ZnHfTeO6 (space group P-31c) by r2SCAN meta-GGA => calculated lowest direct bandgap including spin-orbit interaction 3.05 eV
K2SnAs2Se6 (space group P-3, No. 147) by r2SCAN+rVV10 => calculated lowest direct bandgap including spin-orbit interaction 1.25 eV
KMgAsTe3 (space group P21/m) by r2SCAN+rVV10 => calculated lowest direct bandgap including spin-orbit interaction 1.21 eV
ordered SnSe0.5S1.5 (space group Cm, No. 8) by r2SCAN+rVV10 => calculated lowest direct bandgap including spin-orbit interaction 1.49 eV
C10H8BiCl3N2 (space group P-1, No. 2) by r2SCAN+rVV10 => calculated lowest direct bandgap including spin-orbit interaction 2.66 eV
YAgBi2S5 (space group Cmc21, No. 36) by r2SCAN+rVV10 => calculated lowest direct bandgap including spin-orbit interaction 0.66 eV
HfTi2Pd4Sb4 (space group I-42m, No. 121) by r2SCAN meta-GGA => calculated lowest direct bandgap including spin-orbit interaction 0.99 eV
Tl4PbCl6 (space group R-3c, No. 167) by r2SCAN+rVV10 => calculated lowest direct bandgap including spin-orbit interaction 3.09 eV
NH4Sn(C2O4)F (space group P21/c) by r2SCAN+rVV10 => calculated lowest direct bandgap including spin-orbit interaction 2.89 eV
TlCdSnCl5 (space group C2/c) by r2SCAN+rVV10 => calculated lowest direct bandgap including spin-orbit interaction 2.93 eV
Cs2PtH4F10 (space group P21/c, No. 14) by r2SCAN meta-GGA => calculated lowest direct bandgap including spin-orbit interaction 2.92 eV
K3IF8 (space group I4/mmm, No. 139) by r2SCAN meta-GGA => calculated lowest direct bandgap including spin-orbit interaction 4.19 eV
ZnV2Te2O10 (space group P-1) by r2SCAN meta-GGA => calculated lowest direct bandgap including spin-orbit interaction 2.31 eV
CsSb(AsO4)2 (space group P-3, No. 147) by r2SCAN meta-GGA => calculated lowest direct bandgap including spin-orbit interaction 3.45 eV
Hf2V2O8(SO4) (space group Cc) by r2SCAN meta-GGA => calculated lowest direct bandgap including spin-orbit interaction 3.53 eV
C16H18AuCl2NO2 (space group P-1, No. 2) by r2SCAN+rVV10 => calculated lowest direct bandgap including spin-orbit interaction 2.97 eV
Ge(IO3)4 (space group P-1) by r2SCAN+rVV10 => calculated lowest direct bandgap including spin-orbit interaction 3.56 eV
BiInO3 (space group R-3, No. 148) by r2SCAN meta-GGA => calculated lowest direct bandgap including spin-orbit interaction 1.99 eV
LiTlPbI4 (space group P21/m, No. 11) by r2SCAN+rVV10 => calculated lowest direct bandgap including spin-orbit interaction 2.03 eV
CsCuZnTe2 (space group Cmme, No. 67) by r2SCAN+rVV10 => calculated lowest direct bandgap including spin-orbit interaction 1.95 eV
CuScSnSeS2 (space group Cmcm) by r2SCAN meta-GGA => calculated lowest direct bandgap including spin-orbit interaction 1.32 eV
Cs4PbU3O12 (space group Im-3m, No. 229) by r2SCAN meta-GGA => calculated lowest direct bandgap including spin-orbit interaction 1.77 eV
SbOSe (space group C2, No. 5) by r2SCAN+rVV10 => calculated lowest direct bandgap including spin-orbit interaction 1.36 eV
Hg3ZrS2Cl6 (space group P21/c, No. 14) by r2SCAN+rVV10 => calculated lowest direct bandgap including spin-orbit interaction 3.24 eV